Calculated properties

## amorphous SiBCN network in which 8% of the atoms are hydrogen (simulation cell Si<sub>28</sub>B<sub>24</sub>N<sub>54</sub>C<sub>8</sub>H<sub>10</sub>), one He atom, at one cell's bottleneck, in a ring of 3 Si, 4 B, 1 C and 6 N atoms, centred 1.46 Å from the nearest atom of the undisturbed glass, closest contact He to H 1.74 Å, at the transition state
r2SCAN+rVV10 results
remark: the glass is a bond-switching model
net atomic charge on He (Bader): -0.03 e
largest shift in position of a host atom: 0.30 Å
deformation energy of the glass: 0.07 eV